Simulation summary

According to r2SCANh, Sc2WO6 (space group P321) has a net spin moment of 0.0 μB per atom.

At the G0W0@HSE06 with spin-orbit coupling level, BaCd2As2 (space group I4/mmm) (start: HSE06) shows a G₀W₀ margin of the topological class of 0.70 eV and a signed inversion gap at the G0W0 level (negative when bands are inverted) of 0.70 eV.